Formula  Symmetry  Case  Functional  Remark  Result
O-doped wurtzite AlN with O on 6.25% of anion sites and charge-compensating vacancies on 2.08% of cation sites  -  stress: 0, cell: Al$_{47}$N$_{45}$O$_{3}$, polarization switching: homogeneous, path: via layered hexagonal  DFT (PBEsol)  -  half the switched polarization along c 129.5 μC/cm2
melt-quenched amorphous InGaZnO$_{4}$ (quench rate 3 K/ps)  -  O atom (bonded to 2 In and 1 Zn; 3.73 Å from the defect) at interstitial H (charge -1; as a hydroxyl; nearest metals Zn at 2.3 Å, Zn at 2.6 Å, Zn at 2.6 Å, In at 2.7 Å and Zn at 2.9 Å)  DFT (r2SCAN)  such values missed their lab check; a learned potential made the glass; metals trap two of the electrons, and in HSE06 such forms are almost never as stable as charge +1; includes a lasting rearrangement of the glass  oxygen-17 quadrupolar coupling C_Q 4.74 MHz; asymmetry parameter of the nuclear quadrupole interaction 0.39
hexagonal Ru  No. 194  ⟨a⟩ edge dislocation on the basal plane, slip vector 1/3⟨11-20⟩, slip plane (0001), line sense along ⟨1-100⟩, arrayed dipoles with a core-to-core spacing of 23 Å  DFT (PBEsol)  not checked against measurements; includes a splitting whose width the cell sets  E$_{core}$ (r$_{c}$ = b) 0.606 eV/Å
gaseous 4-methylamino-3-penten-2-one (Hacnac)  -  C atom (bonded to 3 H and N), molecule in isolation  RPBE ΔSCF on r²SCAN+rVV10 geometries  -  E$_{B}$(C 1s) (E$_{vac}$ = 0, calibrated to one experimental line) 291.87 eV; C 1s BE shift from C with 4 bonded H neighbors in CH$_{4}$ vapor 1.03 eV
gaseous VO2  -  name: vanadium dioxide  r²SCAN-D4//ωB97X-D3(BJ)  not checked against measurements; not a one-electron transition, so may not be a spectrum's first strong band  VEA 1.90 eV; vertical detachment energy of the anion 2.04 eV
non-crystalline HfO$_{2}$ with 6.7 surface OH groups per square nanometer  -  reaction O-H* + MoO2Cl2 → O-MoO2Cl* + HCl at a full inhibitor layer of aniline (bound by aniline + OH* → C6H6N* + H2O; 4.2 per nm²), less one molecule per cell,, 1.19 nm² supercell  optB88-vdW//r²SCAN+rVV10  not checked against measurements; one patch of a glass that a learned potential made  reaction energy to the fully separated products, referenced to the separated reactants -0.40 eV
amorphous In-Ga-Zn oxide (In:Ga:Zn = 4:1:1)  -  defect-free  r²SCAN with semicore states  such values missed their lab check; a learned potential made the glass  mean absolute ¹⁷O quadrupolar coupling constant C_Q averaged over 4 quenched samples 3.21 MHz; mean absolute ¹⁷O quadrupolar coupling constant C_Q (minimum of 4 quenched samples) 2.97 MHz; ¹⁷O ⟨abs(C_Q)⟩ (max over 4 quenched cells) 3.37 MHz; scatter (1σ) of the mean size of the quadrupole coupling C_Q of ¹⁷O (over 4 quenched samples) 0.17 MHz; mean size of the quadrupole coupling C_Q of ⁶⁷Zn (mean over 4 quenched samples) 25.0 MHz; mean size of the quadrupole coupling C_Q of ⁶⁷Zn (lowest of 4 quenched samples) 22.4 MHz
the gas-phase dissociative ionization e⁻ + ZnMeCl → ZnMe⁺ + Cl + 2 e⁻  -  -  B2GP-PLYP-D3(BJ)//ωB97X-D3(BJ)  not checked against measurements  thermochemical reaction threshold ΔE(0 K) 11.85 eV